{"formula": "rhombohedral ZnInGaO4", "sg": "R3m, No. 160", "case": "W substitutional on In, modeled as ordered, 1 x 10^20 defects per cm^3 of charge +3, ignoring phonon scattering by free carriers, mean over all directions", "xc": "r2SCAN + T-matrix and Boltzmann transport", "remark": "this method missed its lab check on dopants that give free carriers; the change in the bonds probably reaches beyond the atoms calculated; the real, disordered material conducts heat much less well", "phonon thermal conductivity at 300 K with the defect's mass mismatch but unchanged force constants [W m-1 K-1]": 22.9}
{"formula": "layered perovskite Sr3Ti2O7 (Ruddlesden-Popper type) with Hf occupying 2 of the Ti sites in every 2 formula units", "case": "lowest arrangement found, stress-free, space group Cc, the ideal Ruddlesden-Popper cell's axes a ≤ b, single domain at 0 K and fixed strain", "xc": "DFT (LDA)", "remark": "the same calculation in r2SCAN+rVV10 missed its lab check; the field probably drives it into or near another form; the cell is polar, so this may be a frozen ferroelectric's response", "b-axis large-signal dielectric constant κ for a ±1 MV/cm field swing": 117, "change in b-axis polarization from 0 to 1 MV/cm, for the stiffer sign of the field [μC/cm²]": 4.35, "energy stored per unit volume in a 1 MV/cm field along the stiffer of the ±b directions [J/cm³]": 2.03, "b-axis polarisation at 1 MV/cm relative to zero field (softer sense) [μC/cm²]": 16.11, "b-axis energy storage density (ESD) at 1 MV/cm in the softer sense [J/cm³]": 8.71}
{"formula": "amorphous In-Ga-Zn oxide (In:Ga:Zn = 2:2:1)", "case": "Ga atom (bonded to 4 O at 1.82 to 1.89 Å), defect-free, quenched sample 5", "xc": "DFT-r2SCAN", "remark": "such values missed their lab check; a learned potential made the glass", "C_Q (e²qQ/h) of ⁷¹Ga [MHz]": 15.2, "ηQ": 0.53}
{"formula": "amorphous Al2O3 with 7.2 OH per nm²", "case": "MoO2Cl2 adsorbed on a full inhibitor layer of CF3C2H4SH (bound by CF3C2H4SH + OH* → C3H4SF3* + H2O; 2.7 per nm²), less one molecule per cell,, 1.11 nm² cell", "xc": "transition-state theory on rev-vdW-DF2//r2SCAN+rVV10", "remark": "not checked against measurements; one patch of a glass that a learned potential made; the slab has a lower form; with estimated vibrations", "activation energy of non-dissociative desorption at 400 °C (Arrhenius) [eV]": 1.01, "log10 of the rate constant for non-dissociative desorption in s⁻¹ at 250 °C": 7.5, "log10 of the rate constant for non-dissociative desorption in s⁻¹ at 400 °C": 9.7, "log10 of the rate constant for non-dissociative desorption in s⁻¹ at 550 °C": 11.1}